First-principles data

formula; space group; system; method; remark; result; experiment
Ag2HgSnS4; I-4, #82; -; HSE; -; theoretical minimum vertical gap between the valence and conduction bands 1.09 eV; Ag2HgSnS4 (wurtzite-stannite, Pmn21): band gap = 1.32 eV
Na2Sc6S9; P-31m; (0001) surface; r²SCAN; -; vacuum work function 1.6 eV; -
orthorhombic GdTiO3; -; (100) facet; r²SCAN; on (100), N next to Gd and Ti, H to O; energy of dissociatively adsorbed NH3 with adjacent fragments, using the r²SCAN functional -1.23 eV; -
La3AsSe3; R3c; -; r2SCAN+rVV10; -; V/N 27 A^3/atom; -